Computed values

According to GGA-PBEsol, Mg2YNi in Cmcm has a lowest optical phonon at the zone centre (negative if imaginary) of 88.48 cm⁻¹.